PBE with harmonic solubility and trapping gives H in Cu with 100 ppm Ti at 290 °C a log10 of the apparent solubility constant in mol/(m³ Pa^(1/2)) of -4.55. r2SCAN+rVV10 gives cubic PtBa (No. 221) an E_f of -0.76 eV atom⁻¹.